First-principles data

At the r²SCAN+rVV10 level, Si(OEt)4 adsorbed on Si(100)-(2×1), with one Cl on each dimer atom (molecular adsorption, coverage 0.85 nm⁻²) (remark: not checked against measurements) shows an adsorption energy (negative if bound) of -0.58 eV.
At the HSE06 level, the Ge_{Al}–V_{Al} pair in alpha-Al2O3 in R-3c (charge 0, spin 1, about C1 symmetry, nucleus: Al with 6 O at 1.82 to 2.00 Å, 1.93 Å from the atom with the most spin) (remark: the ground state is unsure; the isotropic part lacks core polarization) shows a principal ²⁷Al hyperfine value (smallest in size) of -10.6 MHz, a principal ²⁷Al hyperfine value (middle in size) of -12.4 MHz and a principal ²⁷Al hyperfine value (largest in size) of -12.7 MHz.
At the rev-vdW-DF2 level, an ordered monolayer of the thiol C6H5F9S (R-SH → RS* + ½ H2, R = 1H,1H,2H,2H-perfluorohexyl) on bare Ag(111) substrate (packing density 2.32 molecules/nm², 1 per supercell) (remark: this kind of calculation missed its lab check; without the metal adatoms that real thiolates bind; such changes were mostly too negative) shows a change in work function on coating of 0.24 eV.
According to ωB97M-V/SMD//B3LYP-D4, the intermediate in the aqueous cleavage of the V-O bond of VO(OH)2-OVO(OH)2 (a cluster model of V2O5) by HF (3 further explicit waters, etchant at 1 mol/L, a path on which the metal first binds the new group; at this point: with the bond whole and a new group other than water on the metal) has a V-O Wiberg bond order (bond to the leaving group) of 0.72, an intrinsic atomic orbital charge on the central V of 1.49 e, an intrinsic atomic orbital charge on the leaving O of -0.76 e and a V-F Wiberg bond order (new bond) of 0.66.
At the r²SCAN+rVV10 level, the reaction SiH4(g) + H* → SiH3* + H2(g) (exchange with a surface group; the molecule's Si atom gives one of its own H atoms to the leaving group, and takes the surface's) at a surface Si atom on hydrogen-terminated Si(001)-2×1 surface with one germanium atom just beneath the reaction site (in-plane supercell area 2.36 nm²) (remark: not checked against measurements; a lower path may exist) shows an activation barrier (from the adsorbed state) of 2.39 eV, a transition-state energy (relative to the separated reactants) of 2.20 eV, a reverse barrier (from the adsorbed products) of 2.39 eV and an overall barrier (largest rise from any state to a later one, desorption included) of 2.39 eV.
At the RPBE-D3//r²SCAN+rVV10 level, XeF2 adsorbed on hydroxylated rutile SnO2(110), with 4.7 terminal OH and 4.7 bridging OH per nm² (molecular adsorption, coverage 0.78 nm⁻²) (remark: not checked against measurements; depends on the slab's thickness) shows an adsorption energy (negative if bound) of -0.32 eV.
At the scalar-relativistic r²SCAN level, a free pair of neutral nitrogen and iron atoms (lowest state found, a positive value means Fe is the positive end of the dipole) shows a dipole moment (0.4 Å apart) of -0.08 D, a dipole moment (0.45 Å apart) of -0.51 D, a dipole moment (0.5 Å apart) of -0.78 D, a dipole moment (0.6 Å apart) of -2.61 D, a dipole moment (0.7 Å apart) of -3.09 D and a dipole moment (0.8 Å apart) of -2.84 D.
At the r²SCAN level, a Ga atom (bonded to 5 O; 3.82 Å from the defect) at interstitial H (charge -1; as H on metal; nearest metals Zn at 1.6 Å, In at 2.2 Å, Ga at 2.2 Å, Ga at 3.3 Å and Zn at 3.6 Å) in amorphous In-Ga-Zn-O (In:Ga:Zn = 1:2:1) (remark: not checked against measurements; a learned potential made the glass; usually not the lowest form at this charge; includes a lasting rearrangement of the glass; without the cell's charged background, about 0.2 eV higher per unit of positive charge; with the core hole its sign may differ) shows an initial-state Ga 1s binding-energy shift (relative to its element's mean in the defect-free film) of -0.05 eV and an initial-state Ga 1s binding-energy shift (relative to the same atom without the defect) of 0.21 eV.
According to optB86b-vdW, few-layer WS2 (5 layers, AbA BcB AbA BaB AbA stacking order) (bottom-up stacking notation, uppercase anions) (remark: not checked against measurements) has a valence band maximum relative to the vacuum above of -5.314 eV and a conduction band minimum relative to the vacuum above of -4.225 eV.
At the HSE06-D3(BJ)//r²SCAN+rVV10 level, the reaction SiHCl3(g) → SiHCl2* + Cl* (dissociative adsorption) at the two atoms of one dimer (bare Si and bare Si) on H-precovered Si(001)-(2×1), reaction site excepted, with one C atom in the subsurface directly under the site (in-plane supercell area 2.36 nm²) (remark: r2SCAN+rVV10 missed its lab check on barriers) shows an activation barrier (from the adsorbed state) of 0.09 eV, a transition-state energy (relative to the separated reactants) of -0.50 eV, a reverse barrier of 2.37 eV and an overall barrier (largest rise from any state to a later one) of 0.09 eV.
According to rev-vdW-DF2, the band of the N-H stretch of weakly hydrogen-bonded NH bonded to two Si (one mode per cell) on amorphous Si3N4 with 4.3 F and 4.3 NH per nm² (1.2 nm² per periodic cell) (remark: not checked against measurements; one small patch, and a learned potential made the glass) has an infrared intensity (per cell, field normal to the surface) of 15 km/mol.
According to r²SCAN on r²SCAN+rVV10 geometries, a Pca2_1 ZrO2 (011) slab in vacuum (8 cation layers) (bulk P along [001], H2O surface density of 3 per 38 Å² on each of the two faces) (remark: not checked against measurements) has an energy of the crystal that it was cut from relative to the bulk monoclinic (P21/c) phase of 50.0 meV per cation.
According to r²SCAN+rVV10, the band of the antisymmetric deformation of CH3 bonded to N (the higher in wavenumber of 2 such; 2 modes per cell) at the reacting site after the step O-H* + O-Hf(NEtMe)3* → (O)2Hf(NEtMe)2* + HNEtMe (earlier: Hf(NEtMe)4 binds at O-H and loses NEtMe as HNEtMe) on amorphous SiO2 with 4.1 OH/nm² (1.5 nm² per periodic cell) (remark: such values missed their lab check in r2SCAN+rVV10; one small patch, and a learned potential made the glass; the product may have lower forms) has a harmonic wavenumber (intensity-weighted mean) of 1502 cm-1 and a harmonic wavenumber with D in place of H of 1077 cm-1.
At the LAK on r²SCAN geometries level, an O atom (bonded to 2 In and 2 Zn; 3.22 Å from the defect) at an O vacancy holding one H (charge -1; as H on metal; the missing O was bonded to 1 Ga and 2 Zn; nearest metals Zn at 2.0 Å, Zn at 2.0 Å, Ga at 2.1 Å, In at 2.6 Å and Ga at 3.3 Å) in amorphous In-Ga-Zn-O (In:Ga:Zn = 5:1:3) (remark: such values missed their lab check; a learned potential made the glass; metals trap two of the electrons, and in HSE06 such forms are almost never as stable as charge +1; the sign means little, as η is near 1) shows a quadrupole coupling C_Q of ¹⁷O of -1.87 MHz.
At the scalar-relativistic MP2 level, a free pair of neutral manganese and palladium atoms (lowest-energy electronic solution found, vs. two non-interacting atoms) (remark: not checked against measurements; far from CCSD(T), as second order isn't enough) shows an interaction energy (1.4 Å apart) of 16.24 eV.
According to optB88-vdW//r²SCAN+rVV10, an inhibitor layer of benzenethiol (bound by PhSH + OH* → C6H5S* + H2O) on amorphous HfO2 with 6.7 OH/nm² (in-plane cell area 1.19 nm²) (remark: r2SCAN+rVV10 missed its lab check on layers' densities and losses; one patch of a glass that a learned potential made) has a reaction energy per added molecule (from 0 to 0.8 per nm²) of -0.30 eV, a reaction energy per added molecule (from 0.8 to 1.7 per nm²) of -0.14 eV, a reaction energy per added molecule (from 1.7 to 2.5 per nm²) of -0.19 eV and a reaction energy per added molecule (from 2.5 to 3.3 per nm²) of -0.10 eV.
At the PBEsol level, Ni_Al-V_Al pair in trigonal Al3Ni2 in P-3m1 (remark: not checked against measurements; its lowest form is Ni vacancy plus 2 × Ni on Al's site) shows a binding energy (positive if they attract) (Ni vacancy and 2 × Ni on Al's site) of 0.69 eV.
According to rev-vdW-DF2, SiMe3Cl adsorbed on TiN(111), with a full layer of O in the places of the next N (molecular adsorption, coverage 1.08 nm⁻²) (remark: not checked against measurements; an idealized termination) has an adsorption energy (negative if bound) of -0.35 eV.
According to RPBE on rescaled rev-vdW-DF2 geometries, a single phosphorus atom substituted into the tungsten lattice 1.5 Å beneath the (100) face (remark: the same calculation in rev-vdW-DF2 missed its lab check on pure metals) has a substitution energy (P taken from gaseous PH3 minus 3/2 H2, W returned to solid W) of 0.69 eV and a segregation energy (from the like site 4.6 Å deep, negative if this site is favored) of -1.29 eV.
At the B2GP-PLYP-D3(BJ)//ωB97X-D3(BJ) level, the gas-phase dissociative electron attachment e⁻ + Si(NEt2)(OMe)3 → Si(OMe)3⁻ + NEt2 (remark: not checked against measurements) shows a thermochemical threshold energy at 0 K of 3.04 eV.
According to optB88-vdW//rev-vdW-DF2, HfCl on the Hf/N-terminated (100) surface of HfN (remark: the same calculation in rev-vdW-DF2 missed its lab check) has a formation energy (against Hf(s), HCl(g) and H2(g)) of -0.98 eV.
According to r²SCAN+rVV10, a full inhibitor layer of (dimethylamino)trimethylsilane (bound by SiMe3(NMe2) + H* → SiC3H9* + C2H7N) on amorphous MoO3, OH coverage 4.1 nm⁻² (native MoOx model) (1.46 nm² supercell, coverage of 2.7 molecules/nm²) (remark: one patch of a glass that a learned potential made) has a mean length of the Si-O bonds to the surface of 1.69 Å, a mean Bader charge of a molecule's largest adsorbed fragment of 0.90 e and a change in the cell's dipole moment from the uninhibited surface (positive if its positive end points outward) of 1.21 e Å.
At the PBEsol on r²SCAN geometries level, Ti on Ta's site in amorphous Ta75Si25 (mean over sites) (remark: not checked against measurements; a learned potential made the glass; sites were chosen for an easy hop of the host's atom) shows a binding energy to a neighbouring Ta vacancy (positive if they attract) of 0.03 eV, a barrier to hop into a neighbouring Ta vacancy of 0.30 eV and an activation energy of the vacancy hop relative to Ta's own (barrier difference less binding) of -0.16 eV.
According to r²SCAN with spin–orbit coupling, beta-AuCd (remark: not checked against measurements; the lattice has imaginary phonons at 295 K in one or more functionals) has a ballistic conductance per area (across the (001) plane) of 0.804 ×10¹⁵ S/m², a ballistic conductance per area (across the (110) plane) of 0.786 ×10¹⁵ S/m², a ballistic conductance per area (across the (111) plane) of 0.817 ×10¹⁵ S/m² and a ballistic conductance per area (mean over all planes) of 0.798 ×10¹⁵ S/m².
According to rev-vdW-DF2, the surface reaction Ta(CH3OH)(CH3O)2(NH)* → Ta(CH3O)2(NH)* + CH3OH* on the N termination of ε-phase TaN(10-11) (remark: this method missed its lab check) has an activation barrier from the adsorbed reactant of 0.49 eV.
At the r²SCAN level, an H atom (neighbours Zn at 1.76 Å (which has 4 O); nearest O at 2.49 and 2.56 Å) with the most spin in its sphere at interstitial H (charge 0; as H on metal; nearest metals Zn at 1.8 Å, In at 2.7 Å, In at 3.0 Å, Zn at 3.4 Å and Zn at 3.5 Å) in amorphous InGaZnO4 of low density (5.24 g/cm³) (remark: a learned potential made the glass; this form is never the stable one in HSE06) shows a net s spin on the atom (in its PAW sphere) of 0.282 electrons.
According to LDA, anatase TiO2 with 1 La for Ti and 1 Sb for Ti in 8 formula units (lowest arrangement found, stress-free, space group P1, the ideal anatase cell's axes a ≤ b, single domain at 0 K and fixed strain) (remark: the same calculation in r2SCAN+rVV10 missed its lab check; the cell is polar, so this may be a frozen ferroelectric's response) has a mean static permittivity of 39.7, a static permittivity along a of 29.4, a static permittivity along b of 69.7 and a static permittivity along c of 19.9.
At the LDA level, Lu-substituted wurtzite Al0.83Sc0.17N (4.17% cation-site substitution) (fully relaxed, single Al38Sc8Lu2N48 SQS) (remark: not checked against measurements) shows a lattice constant a of 3.186 Å and a lattice constant c of 4.976 Å.
At the HSE06 + Boltzmann transport with a constant mean free path level, hexagonal GeHfRh in P-62m (cell and coordinates from the r²SCAN meta-GGA) (remark: the same calculation in r2SCAN missed its lab check) shows an apparent carrier density from the size of the mean Hall coefficient at 295 K of 1.29 ×10²² cm⁻³ and a Hall mobility at 295 K per nm of mean free path of 2.38 cm²/(V s).
According to LAK, CaIrSi3 in I4mm (r2SCAN structure) has a product ρλ of resistivity and mean free path (constant mean free path, along a) of 17.2 ×10⁻¹⁶ Ω m², a product ρλ of resistivity and mean free path (constant mean free path, along c) of 13.2 ×10⁻¹⁶ Ω m² and a product ρλ of resistivity and mean free path (constant mean free path, from the conductivity's mean over directions) of 15.6 ×10⁻¹⁶ Ω m².
According to PBEsol on rescaled r²SCAN geometries, interstitial Cl in Ta in Im-3m (most stable site, Cl next to 6 Ta, Cl taken from HCl with release of H2) (remark: not checked against measurements) has a solution energy (without zero-point energy) of 2.53 eV and a solution energy (with zero-point energy from r2SCAN) of 2.55 eV.
According to scalar-relativistic r²SCAN, a free pair of neutral silver and tantalum atoms (lowest-energy electronic solution found, vs. two non-interacting atoms) (remark: not checked against measurements; lacks spin-orbit coupling, which matters here) has an interaction energy (1.8 Å apart) of 5.543 eV, an interaction energy (2 Å apart) of 1.225 eV, an interaction energy (2.2 Å apart) of -0.735 eV and an interaction energy (2.4 Å apart) of -1.511 eV.